Simulation summary

According to PBE, the (0001) surface of Sr3CrN3 [P63/m] (5.3 Å film) (remark: doubtful) has a computed minimum direct band gap of 0.457 eV.

At the PBEsol level, a (11-20)-oriented surface of Mg$_2$SSe [R-3m, no. 166] (film thickness 3.8 Å) shows a computed minimum direct band gap of 1.843 eV.

According to HSE06, a (001)-oriented surface of β-BiF$_3$ (film thickness 7.6 Å) has a computed minimum direct band gap of 5.744 eV.

According to HSE06@PBE, the (100) surface of AlGaN2 [Pca21] (5.5 Å film) has a computed minimum direct band gap of 3.558 eV.